Calculated properties

crystal, space group, case, method, remark, result
amorphous In-Ga-Zn-O (In:Ga:Zn = 1:1:4), -, "Zn atom (bonded to 4 O; 3.25 Å from the defect) at interstitial H (charge +1; as a hydroxyl; nearest metals Zn at 2.5 Å, Zn at 2.5 Å, Zn at 2.6 Å, Zn at 2.7 Å and Ga at 3.2 Å)", LAK on r2SCAN geometries, such values missed their lab check; a learned potential made the glass, ⁶⁷Zn quadrupole coupling C_Q (eQV_zz/h) 18.2 MHz
β-Ga2O3, C2/m, "Li on Ga's site, charge -2, on the Ga site with 6 O at 1.94 to 2.07 Å, atom: Ga with 6 O at 1.87 to 2.16 Å, 3.0 Å from the defect", r2SCAN ΔSCF, "such values missed their lab check, which had only other elements", Ga 2p XPS chemical shift vs. the equivalent site in the defect-free crystal -0.98 eV; Ga 2p XPS chemical shift vs. the mean of all gallium sites in the defect-free crystal -1.02 eV; initial-state Ga 2p binding-energy shift with respect to the corresponding site in the pristine crystal -0.98 eV; screening contribution to the Ga 2p binding-energy shift with respect to the corresponding site in the pristine crystal 0.00 eV
AlN, P63mc, "ordered alloy with Sb substituting for 1 of 8 N atoms, WZ structure, P3m1 Al8N7Sb cell, charge state q = 0, tension ∥ [0001], other σij = 0", PBEsol, -, true stress σ at a tensile strain of 10.3% 21.7 GPa
hydroxylated (-111) surface of monoclinic HfO2 with 2.3 terminal and 2.3 bridging OH groups per nm², -, "surface Hf atom (bonded to 7 O; 1.6 Å below the adsorbate-free surface's top heavy atom) beside intact adsorbed aniline, at a coverage of 0.76/nm²", PBEsol ΔSCF on r2SCAN+rVV10 geometries, "its lab check passed, but had no case like this; its calibration, in a metal, may not carry over; less sure for a transition metal in a compound", Hf 4f7/2 core-electron binding energy (CEBE) from the adsorbate-free substrate's vacuum level on a scale anchored to one measured line 21.26 eV